Task: estimate the HSE06 result for PtPS [P2₁3].
Answer: density of states within about 0.4 eV of the Fermi energy 0.404 states/eV per atom

Task: estimate the LDA result for Sc₃ZrO [Pm3̄m].
Answer: density of states within about 0.4 eV of the Fermi energy 1.277 states/eV per atom

Task: estimate the GGA-PBEsol result for PtZnCo₇ [Imm2].
Answer: density of states within about 0.4 eV of the Fermi energy 1.063 states/eV per atom, spin polarization near the Fermi level -55.13 % and maximum local spin moment 1.610 Bohr magnetons

Q: What does HSE06 give for a neutral molybdenum antisite on the silver site (site 1 of 2) in Mo₁₂PtAg₂Al [P2/m] (32-atom cell)?
A: The density of states within about 0.4 eV of the Fermi energy is 0.529 states/eV per atom.

Task: estimate the r²SCAN result for C substituting for N (site 1 of 8) in W5Cr3N8 [P3m1] (12.5% C).
Answer: density of states within about 0.4 eV of the Fermi energy 0.429 states/eV per atom, spin polarization near the Fermi level 10.67 %, net spin magnetic moment per cell 5.695 Bohr magnetons and maximum local spin moment 1.817 Bohr magnetons

Q: What does WC give for In3AlSb4 [P-1]?
A: The density of states within about 0.4 eV of the Fermi energy is 0.569 states/eV per atom.

Task: estimate the r²SCAN result for Au2AgIn2Sn [P-4m2].
Answer: density of states within about 0.4 eV of the Fermi energy 0.344 states/eV per atom

Task: estimate the rev-vdW-DF2 result for a neutral yttrium monovacancy in Y₂ScGa₉ [P4/mmm] (48-atom cell).
Answer: density of states within about 0.4 eV of the Fermi energy 0.398 states/eV per atom

Q: What does r²SCAN+D3(BJ) give for Te substituting for Se (site 2 of 6) in HfZrTaSe6 [P3m1] (1 in 24)?
A: The density of states within about 0.4 eV of the Fermi energy is 0.273 states/eV per atom.

Task: estimate the GGA-PBEsol result for a silver atom occupying a gold lattice site (12-fold site) in MgAu₅Al [P4/mmm] (1 in 20).
Answer: density of states within about 0.4 eV of the Fermi energy 0.287 states/eV per atom

Task: estimate the PBEsol+U result for YSi₃ [I4/mmm].
Answer: density of states within about 0.4 eV of the Fermi energy 0.369 states/eV per atom

Q: What does HSE06 give for a tantalum atom occupying a tungsten lattice site in WCrCo₂ [P4/mmm] (1 in 8)?
A: The density of states within about 0.4 eV of the Fermi energy is 0.438 states/eV per atom.

Task: estimate the r²SCAN result for La₆RuTe₅ [C2/m].
Answer: density of states within about 0.4 eV of the Fermi energy 0.670 states/eV per atom

Q: What does GGA-PBEsol give for a tungsten atom occupying a scandium lattice site in Sc₂Pd₅Al [Pbam] (1 in 8)?
A: The density of states within about 0.4 eV of the Fermi energy is 0.661 states/eV per atom.

Q: What does r²SCAN give for a copper atom occupying a cobalt lattice site (site 1 of 2) in Mn₄RuCo₃ [Pmmm] (1 in 12)?
A: The density of states within about 0.4 eV of the Fermi energy is 0.748 states/eV per atom, the spin polarization near the Fermi level is 59.03 %, the net spin magnetic moment per cell is 63.14 Bohr magnetons and the maximum local spin moment is 3.309 Bohr magnetons.

Task: estimate the r²SCAN result for a boron atom occupying a carbon lattice site (site 1 of 2) in beta-Nb₂C (16.7% B).
Answer: density of states within about 0.4 eV of the Fermi energy 0.503 states/eV per atom